formula; symmetry; method; bulk elastic modulus [GPa]
tetragonal In7Pt2Pu; I4/mmm, no. 139; DFT (r2SCAN); 74
orthorhombic ordered Mg0.5Zn0.5O; Pna21, no. 33; DFT (r2SCAN); 137